DFT results

[rev-vdW-DF2] reaction SiClI2* → SiI2* + Cl* on Si-terminated ZrSi2(021) (axes c < a < b) (remark: the saddle has no imaginary mode on a rigid slab; the surface itself rearranges; the saddle is mainly another motion than the bond's breaking): d(Cl–Si) at the transition state for the bond being cleaved = 2.37 angstrom, Bader charge on the adsorbate in the transition state (net) = -0.69 e, ZPVE correction to the forward barrier height = -0.02 eV
[rev-vdW-DF2] dissociation of adsorbed SiCl3 into adsorbed SiCl2 and Cl on Mo(110) (remark: the saddle is mainly another motion than the bond's breaking): d(Cl–Si) at the transition state for the bond being cleaved = 2.28 angstrom, imaginary frequency of the transition state (magnitude, rigid slab) = 21 cm⁻¹, Bader charge on the adsorbate in the transition state (net) = -0.67 e, ZPVE correction to the forward barrier height = -0.01 eV
[rev-vdW-DF2] dissociation of adsorbed SiCl3 into adsorbed SiCl2 and Cl on Co(0001): d(Cl–Si) at the transition state for the bond being cleaved = 2.36 angstrom, imaginary frequency of the transition state (magnitude, rigid slab) = 62 cm⁻¹, Bader charge on the adsorbate in the transition state (net) = -0.32 e, ZPVE correction to the forward barrier height = -0.01 eV
[rev-vdW-DF2] dissociation of adsorbed SiBr3Cl into SiBr3* and Cl* on Si-terminated t-MoSi2(112) (tetragonal): d(Cl–Si) at the transition state for the bond being cleaved = 2.35 angstrom, imaginary frequency of the transition state (magnitude, rigid slab) = 165 cm⁻¹, Bader charge on the adsorbate in the transition state (net) = -0.54 e, ZPVE correction to the forward barrier height = -0.05 eV
[rev-vdW-DF2] SiCl2* → SiCl* + Cl* on Si-terminated CoSi2(111) with 16.1 Si/nm² preadsorbed, slab cell with a surface area of 1.12 nm²: d(Cl–Si) at the transition state for the bond being cleaved = 2.58 angstrom, imaginary frequency of the transition state (magnitude, rigid slab) = 122 cm⁻¹, Bader charge on the adsorbate in the transition state (net) = -0.46 e, ZPVE correction to the forward barrier height = -0.02 eV
[rev-vdW-DF2] dissociation of adsorbed SiCl2 into adsorbed SiCl and Cl on Si-precovered Rh(111) (15.9 Si atoms per nm²), slab cell with a surface area of 1.01 nm²: d(Cl–Si) at the transition state for the bond being cleaved = 2.43 angstrom, imaginary frequency of the transition state (magnitude, rigid slab) = 125 cm⁻¹, Bader charge on the adsorbate in the transition state (net) = -0.20 e, ZPVE correction to the forward barrier height = -0.01 eV
[rev-vdW-DF2] surface step cyclo[CH(SiCl2)CHCHCHCH]* → cyclo[CH(SiCl)CHCHCHCH]* + Cl* on the Ru/Si-terminated CsCl-type RuSi(110) surface: d(Cl–Si) at the transition state for the bond being cleaved = 2.88 angstrom, imaginary frequency of the transition state (magnitude, rigid slab) = 67 cm⁻¹, Bader charge on the adsorbate in the transition state (net) = -0.37 e, ZPVE correction to the forward barrier height = -0.02 eV
[rev-vdW-DF2] reaction cyclo[CH(SiCl)CHCHCHCH]* → cyclo[CH(Si)CHCHCHCH]* + Cl* on Si-terminated Mo3Si(110): d(Cl–Si) at the transition state for the bond being cleaved = 2.37 angstrom, imaginary frequency of the transition state (magnitude, rigid slab) = 20 cm⁻¹, Bader charge on the adsorbate in the transition state (net) = -0.39 e, ZPVE correction to the forward barrier height = 0.03 eV